DFT results

Mo2MnMgO8 (P-1) (superlattice period 2 + 2) was studied in DFT-PBEsol (remark: not the ground state; doubtful), where its hole effective mass (harmonic mean over directions) equals 1.177 mₑ.